DFT results

| Crystal | Space group | System | Functional | Remark | Result |
|---|---|---|---|---|---|
| TlSnBr3 | Cmcm | S substituting for Br (4-fold site), 1 in 18 | DFT-PBEsol | doubtful | substitution energy 1.4 eV |
| ScZr2Ni2 | P4/mbm, no. 127 | (100) slab, 10.9 Å slab | DFT-PBEsol | - | surface energy 1.8 J/m2 |
| K2TiF5 | Immm, no. 71 | - | DFT-r2SCAN | doubtful | calculated band gap 0.5 eV |
| Sr3SiO5 | P4/ncc, no. 130 | Mg_Sr center (6-fold site), site fraction 1/12 | DFT-HSE06 | - | calculated widest gap near the Fermi level 5.041 eV; calculated gap between filled and empty levels 5.041 eV |
| MgScAu2 | Fm-3m, no. 225 | - | DFT-r2SCAN | - | lattice constant a 6.648 Å |
| HgAsP | P3m1 | Te substituting for P, 1 in 9 | rVV10 | - | density of states within about 0.4 eV of the Fermi level 0.235 states/eV per atom |
| CrIr | P4/mmm, no. 123 | (110) slab, 13.1 Å slab | PBEsol+DMFT | - | largest lasting moment of a d shell in the paramagnet 2.380 μB; largest instantaneous moment of a d shell 3.031 μB |
| orthorhombic perovskite LaGaO3 | - | Ti_La center, site fraction 1/8 | r2SCAN+D3(BJ)-ATM | - | net spin moment of the cell 1 μB; largest spin moment on one atom 0.768 μB |
| Ga2BN3 | Imm2, no. 44 | (100) slab, 7.4 Å slab | HLE17 | - | ionization energy 6.5 eV |
| BaSrAg2P2 | P-3m1 | neutral Ba interstitial, 24-atom cell | DFT-r2SCAN | - | largest shift of a host atom 0.994 Å |
| Hf2ZrRu9C3 | P-3m1, no. 164 | - | DFT-r2SCAN | - | density of states within about 0.4 eV of the Fermi level 0.302 states/eV per atom; energy of mixing from HfRu3C and ZrRu3C in the Pm-3m structure 0.492 meV/atom |
| La2Pd5Zn2 | P4/mmm, no. 123 | V_Zn^0 center, 36-atom supercell | DFT-HSE06 | - | density of states within about 0.4 eV of the Fermi level 0.368 states/eV per atom |